1. ZnAlSbTe [Pmn21, orthorhombic]: DFT-r2SCAN calculated energy band gap 1.81 eV
2. O′3-type Na3Co2SbO6: DFT-HSE06 calculated energy band gap 3.16 eV